The (1 0 0) surface plane of MoCoNi2Si5 (Imm2) (5.7 Å thick film) was studied in DFT-r2SCAN, where its average nearest-neighbour interatomic distance equals 2.305 angstrom, its extent of the slab's atomic coordinates along the surface normal equals 3.953 angstrom and its shortest interatomic distance equals 2.252 angstrom. Within DFT-HSE06, the (100) surface of HgZnSe2 (Pna21) (10.7 Å film) is found to have an average nearest-neighbour interatomic distance of 2.470 angstrom, an extent of the slab's atomic coordinates along the surface normal of 8.996 angstrom and a shortest interatomic distance of 2.354 angstrom. Within DFT-r2SCAN, the (101) surface of Ti2Ni2Ga (P4/mbm) (9.6 Å film) is found to have an average nearest-neighbour interatomic distance of 2.394 angstrom, an extent of the slab's atomic coordinates along the surface normal of 8.971 angstrom and a shortest interatomic distance of 2.273 angstrom. Within DFT-r2SCAN, the (1 0 0) surface plane of WPtNi2 (I-4m2) (7.3 Å thick film) is found to have an average nearest-neighbour interatomic distance of 2.495 angstrom, an extent of the slab's atomic coordinates along the surface normal of 5.489 angstrom and a shortest interatomic distance of 2.425 angstrom. The (101) surface of Ru4CoAl5 (P4/mmm) (11.6 Å film) was studied in DFT-r2SCAN, where its average nearest-neighbour interatomic distance equals 2.496 angstrom, its extent of the slab's atomic coordinates along the surface normal equals 10.79 angstrom and its shortest interatomic distance equals 2.390 angstrom. The (010) surface of CdHgSeTe (Pmc21) (7.7 Å film) was studied in DFT-HSE06, where its average nearest-neighbour interatomic distance equals 2.684 angstrom, its extent of the slab's atomic coordinates along the surface normal equals 5.713 angstrom and its shortest interatomic distance equals 2.644 angstrom. The (010) surface of Hf2Ti3Ge4 (P21/c) (13.7 Å film) was studied in DFT-r2SCAN, where its average nearest-neighbour interatomic distance equals 2.595 angstrom, its extent of the slab's atomic coordinates along the surface normal equals 12.56 angstrom and its shortest interatomic distance equals 2.524 angstrom. The (0 1 0) surface plane of Ba2GeBi2 (C2/m) (6.9 Å thick film) was studied in DFT-r2SCAN, where its average nearest-neighbour interatomic distance equals 2.991 angstrom, its extent of the slab's atomic coordinates along the surface normal equals 4.897 angstrom and its shortest interatomic distance equals 2.668 angstrom. A (110) film of HfZrAg2 (about 7 Å thick, with Lu for the outermost Zr) was studied in DFT-PBEsol, where its average nearest-neighbour interatomic distance equals 2.803 angstrom, its thickness between the outermost atoms equals 4.987 angstrom and its first-neighbor distance from a substitutional site to the film's host atoms equals 2.863 angstrom. Within DFT-HSE06, the (010) surface of Cd3Se2Te (Imm2) (13.2 Å film) is found to have an average nearest-neighbour interatomic distance of 2.651 angstrom, an extent of the slab's atomic coordinates along the surface normal of 11.49 angstrom and a shortest interatomic distance of 2.600 angstrom. The (11-20) surface plane of Sc2Te3 (R-3) (7.0 Å thick film) was studied in DFT-HSE06, where its average nearest-neighbour interatomic distance equals 2.810 angstrom, its extent of the slab's atomic coordinates along the surface normal equals 6.182 angstrom and its shortest interatomic distance equals 2.729 angstrom. Within DFT-r2SCAN, the (110) surface of PtPd5Ag4 (P4/mmm) (5.9 Å film) is found to have an average nearest-neighbour interatomic distance of 2.755 angstrom, an extent of the slab's atomic coordinates along the surface normal of 4.109 angstrom and a shortest interatomic distance of 2.661 angstrom. The (11-20) surface plane of FrCrSe2 (R3m) (7.7 Å thick film) was studied in DFT-r2SCAN, where its average nearest-neighbour interatomic distance equals 2.695 angstrom, its extent of the slab's atomic coordinates along the surface normal equals 8.722 angstrom and its shortest interatomic distance equals 2.376 angstrom. Within DFT-r2SCAN, the (1 0 1) surface plane of Ti4VGe3 (I4/mcm) (4.4 Å thick film) is found to have an average nearest-neighbour interatomic distance of 2.514 angstrom, an extent of the slab's atomic coordinates along the surface normal of 3.049 angstrom and a shortest interatomic distance of 2.189 angstrom. Within DFT-r2SCAN, the (10-11) surface plane of Pd4Ag (R-3m) (9.5 Å thick film) is found to have an average nearest-neighbour interatomic distance of 2.715 angstrom, an extent of the slab's atomic coordinates along the surface normal of 8.788 angstrom and a shortest interatomic distance of 2.670 angstrom. Within DFT-r2SCAN, the (100) surface of PdAl3 (Pnma) (16.8 Å film) is found to have an average nearest-neighbour interatomic distance of 2.508 angstrom, an extent of the slab's atomic coordinates along the surface normal of 15.00 angstrom and a shortest interatomic distance of 2.426 angstrom.